Simulation summary

r²SCAN on HSE06 geometries run on MgO (Fm-3m), interstitial H, charge 0, spin 1/2, about Td symmetry, nucleus: Mg with 6 O at 2.06 to 2.11 Å, 3.51 Å from the atom with the most spin, mean of 12 alike (remark: this charge is never the stable one; the isotropic part lacks core polarization) finished: ²⁵Mg isotropic hyperfine coupling constant = -0.67 MHz, magnesium-25 anisotropic HFCC b defined by A∥ = a_iso + 2b = -0.15 MHz